gaseous CrOF, name: fluorooxochromium by CCSD(T)//ωB97X-D3(BJ) (remark: not checked against measurements) => vertical ionization potential 9.58 eV, EA_v 1.17 eV, EA (adiabatic) 1.44 eV
gaseous ZnMe(nPr), name: methyl(propyl)zinc by PBE0-D3(BJ)//ωB97X-D3(BJ) => vertical ionization potential 8.70 eV